{"formula": "Rh₅IrW₂", "sg": "No. 38", "xc": "rVV10", "calculated bandgap energy [eV]": 0.00}
{"formula": "Ag₃Pt", "sg": "No. 221", "case": "(3 1 1) face, 3.6 Å slab", "xc": "HSE", "calculated bandgap energy [eV]": 0.00}